Within r2SCAN meta-GGA, ZnHgV2O7 [C2] (remark: doubtful: two programs disagree under PBEsol) is found to have an optical reflectivity at a wavelength of 589 nm of 18.41 % and an imaginary part of the refractive index at 193 nm of 1.523. Within DFT (PBEsol), chlorine substituting for oxygen (next to 3 Ca and 3 Cd) in Ca2CdO3 [P-3m1] (1-in-12 replacement) (remark: doubtful: the moment doesn't fit the electron count, so bands are partly filled on this k-mesh) is found to have an optical reflectivity at a wavelength of 589 nm of 13.87 %, a refractive index n (λ = 589 nm) of 2.183, an imaginary part of the refractive index at 589 nm of 0.087, a refractive index n (λ = 193 nm) of 2.188 and an imaginary part of the refractive index at 193 nm of 1.008. Within DFT (PBEsol), Bi3Sb5O14 [P1] is found to have an optical reflectivity at a wavelength of 589 nm of 19.83 %, a refractive index n (λ = 589 nm) of 2.563, an imaginary part of the refractive index at 589 nm of 0.304, a refractive index n (λ = 193 nm) of 2.136 and an imaginary part of the refractive index at 193 nm of 1.645. Cadmium substituting for copper in CuNO3 (copper(I) nitrate) [R-3c] (1-in-8 replacement) was studied in r2SCAN meta-GGA, where its optical reflectivity at a wavelength of 589 nm equals 45.72 %, its refractive index n (λ = 589 nm) equals 1.254, its imaginary part of the refractive index at 589 nm equals 2.040, its refractive index n (λ = 193 nm) equals 1.475 and its imaginary part of the refractive index at 193 nm equals 0.774. PbZrO3 [R-3c] was studied in HSE06+BSE, where its optical reflectivity at a wavelength of 589 nm equals 21.34 % and its refractive index n (λ = 589 nm) equals 2.717. Experimentally, PbZrO3 (Pbam) has a refractive index of 2.18 (at 589 nm, middle principal value). WCo2Pt [Cmcm] was studied in DFT (PBEsol), where its optical reflectivity at a wavelength of 589 nm equals 64.19 %, its refractive index n (λ = 589 nm) equals 5.167, its imaginary part of the refractive index at 589 nm equals 4.437, its refractive index n (λ = 193 nm) equals 1.293 and its imaginary part of the refractive index at 193 nm equals 2.353. FeAl2Cd4 [C2/m] was studied in r2SCAN meta-GGA, where its optical reflectivity at a wavelength of 589 nm equals 66.28 %, its refractive index n (λ = 589 nm) equals 3.422, its imaginary part of the refractive index at 589 nm equals 4.588, its refractive index n (λ = 193 nm) equals 0.409 and its imaginary part of the refractive index at 193 nm equals 1.929. CoAg3Al4 [C222] was studied in DFT (PBEsol), where its optical reflectivity at a wavelength of 589 nm equals 67.64 %, its refractive index n (λ = 589 nm) equals 2.860, its imaginary part of the refractive index at 589 nm equals 4.523 and its imaginary part of the refractive index at 193 nm equals 1.830.